Simulation summary

face-centered cubic Ru | DFT (PBE) (remark: doubtful: it includes the strain energy of another functional's geometry) | ΔE vs. HCP 109.3 meV/atom
orthorhombic Ga3P2As [Imm2, No. 44] | DFT (PBEsol) (remark: without LO-TO splitting) | highest optical phonon frequency at Γ 370 1/cm
hexagonal Ge3C [P63mc, No. 186] | rSCAN | average DOS within approximately ±0.2 eV of the Fermi level 0.153 states/eV per atom
PbGe3O8 [Cmmm] | DFT (PBE) | B0 168 GPa
TiFe2Pd [P4mm] | MACE-MPA-0 (machine-learned potential) | ΔEf -0.23 eV atom⁻¹
YSc2AlN4 [I4/mmm] | r2SCAN+SOC (remark: doubtful: it includes the strain energy of another functional's geometry) | ΔEf -1.76 eV atom⁻¹
orthorhombic V3CrO8 [Immm, No. 71] | DFT (PBE) | net magnetic moment μ 0.42 μ_B/atom
orthorhombic Au2Cu2In3Sn [Pmm2, No. 25], (001) in-plane biaxial strain of +0.5% | DFT (PBE) | average DOS within approximately ±0.2 eV of the Fermi level 0.337 states/eV per atom | strain energy per atom 0.263 meV/atom | avg. in-plane stress (+ = tension) 0.420 GPa
rhombohedral ordered Ge0.2Si0.8C [R3m, No. 160] | DFT (PBEsol) | mean atomic volume 10.6 Å3/atom
tetragonal RbK2Mn2F7 [I4/mmm, No. 139], (001) in-plane biaxial strain of +0.5% | vdW-DF (remark: not the ground state) | hole effective mass (harmonic mean over directions) 1.289 m₀ | highest spin magnetic moment among all atomic sites 4.637 μ_B
tetragonal Sr2HfRuO6 [I4/m, No. 87] | DFT (PBEsol) | average DOS within approximately ±0.2 eV of the Fermi level 0.268 states/eV per atom | spin polarisation near the Fermi level -93.33 % | highest spin magnetic moment among all atomic sites 1.384 μ_B
tetragonal WHfO4 [I-4m2, No. 119], external pressure of 5 GPa | DFT (PBE) | average DOS within approximately ±0.2 eV of the Fermi level 0.356 states/eV per atom
tetragonal NaBiS2 [I41/amd, No. 141] | r2SCAN meta-GGA | hole effective mass (harmonic mean over directions) 0.145 m₀
Sr3SeTe2 [P-6m2] | DFT (PBEsol) | mean atomic volume 34.1 Å3/atom
Ta2NbVC3 [R3m], at 5 GPa | DFT (PBEsol) | average DOS within approximately ±0.2 eV of the Fermi level 0.431 states/eV per atom
trigonal InGaAl2N4 [P3m1, No. 156] | B3LYP | theoretical lowest direct band-gap energy E_dir 2.633 eV
tetragonal BaTiO2S [P4/mmm, No. 123] | PBE+U | average electron effective mass 0.46 m₀
trigonal WTiSSe3 [P3m1, No. 156] | PBE+D3(BJ) | average DOS within approximately ±0.2 eV of the Fermi level 0.201 states/eV per atom
monoclinic ordered CoAs0.5Sb0.5 [Cm, No. 8] | PET-OMat-S (machine-learned potential) | mean atomic volume 15.4 Å3/atom
monoclinic PbFePO5 [C2/m, No. 12] | PBE+U | lattice parameter a 10.81 Å | cell parameter along the b axis 5.415 Å | c-axis lattice parameter 7.350 Å | β (conventional cell) 102.4 deg
trigonal Al4TeSe2S [P3m1, No. 156], [1-100]–[0001] shear strain: +1.5% | PET-OMAD-S+D3(BJ) (machine-learned potential) | strain energy per atom 0.142 meV/atom | tangential stress 0.151 GPa
trigonal Sc2AlN3 [P-3m1, No. 164] | DFT (PBEsol) | mean atomic volume 10.2 Å3/atom
Cu2ScGaO4 [P-3m1] | B3LYP | theoretical lowest direct band-gap energy E_dir 3.966 eV
tetragonal NaLaHf2O6 [P4/mmm, No. 123] | DFT (PBEsol) | mean atomic volume 13.5 Å3/atom
tetragonal Ta2Mo2CN3 [P4/mmm, No. 123], external pressure of 8 GPa | r2SCAN meta-GGA | lattice parameter a 4.364 Å | c-axis lattice parameter 4.327 Å | density 12.25 g/cm3 | mean nearest-neighbour (NN) spacing 2.164 Å
NbWO4 [Cmmm], -2.4% uniaxial strain along [100] | r2SCAN meta-GGA (remark: doubtful: the average over energy may be far from the value at the Fermi level itself, and can even change the other way) | average DOS within approximately ±0.2 eV of the Fermi level 0.480 states/eV per atom
Mo4S6TeSe, 2D form, biaxial strain ε∥ = +1.5% | DFT (PBEsol) (remark: doubtful) | E_vac − E_VBM 5.99 eV
monoclinic Si2GeO6 [C2, No. 5], (010) in-plane biaxial strain of +0.8% | DFT (PBE) | mean atomic volume 13.8 Å3/atom
beta-quartz SiO2, [1-100]–[11-20] shear strain: +0.75% | DFT (PBEsol) (remark: doubtful) | hole effective mass (harmonic mean over directions) 2.974 m₀
W3MoSe4Te4 [P3m1], -2% biaxial strain in the (0001) plane | rev-vdW-DF2 | theoretical lowest direct band-gap energy E_dir 0.823 eV
rhombohedral ordered Li3Cd0.5Zn0.5 [R-3m, No. 166], (0001) in-plane biaxial strain of -3.6% | DFT (PBEsol) | out-of-plane strain ε⊥ for the (0001) orientation 2.166 %
BaPbNb2O6 [P4/mmm] | SevenNet-l3i5 (machine-learned potential) (remark: without LO-TO splitting) | highest optical phonon frequency at Γ 535 1/cm